DFT results

Crystal; Method; Nb-L bond length in the reactant (L = leaving ligand, bound through As) [angstrom]; Total bond order to the leaving ligand (Wiberg-Mayer analysis); Relaxed force constant of the bond that breaks [N/m]; sum of Bader atomic charges over the leaving ligand in the reactant [e]; D_e to unrelaxed fragments [kJ mol⁻¹]
gas-phase reaction NbF5(AsH3) → NbF5 + AsH3; PBE0-D3(BJ); 2.928; 0.32; 42; 0.15; 71